{"compound": "gaseous LaH(NMe2)2⁺", "system": "doublet, cation of: bis(dimethylamido)hydridolanthanum", "method": "ωB97X-D3(BJ)", "Hirshfeld charge q(La) [e]": 1.00, "net Hirshfeld charge on the single-atom hydrogen ligand of the central lanthanum [e]": -0.26, "algebraically smallest sum of Hirshfeld atomic charges over one N(CH₃)₂ ligand [e]": -0.09, "max. Hirshfeld charge per NMe₂ ligand [e]": 0.34, "integrated spin density on the La atom (Hirshfeld partitioning)": -0.01, "integrated spin density on the monoatomic H ligand of the central La (Hirshfeld partitioning)": 0.00}
{"compound": "gaseous La(iPr-fmd)3⁺", "system": "doublet, cation of: tris(N,N'-diisopropylformamidinato)lanthanum", "method": "ωB97X-D3(BJ)", "Hirshfeld charge q(La) [e]": 0.74, "least positive Hirshfeld charge on one N,N'-diisopropylformamidinato ligand [e]": -0.13, "most positive Hirshfeld charge on one N,N'-diisopropylformamidinato ligand [e]": 0.51, "integrated spin density on the La atom (Hirshfeld partitioning)": 0.01, "lowest Hirshfeld spin population on one N,N'-diisopropylformamidinato ligand": 0.00, "highest Hirshfeld spin population on one N,N'-diisopropylformamidinato ligand": 0.99}